Simulation summary

crystal, symmetry, theory, energy above the convex hull [meV per atom], density ρ [g cm⁻³], formation enthalpy with spin-orbit coupling [eV per atom]
TlV(SO4)2, P-3, r²SCAN+U, 0.0, 4.37, -1.764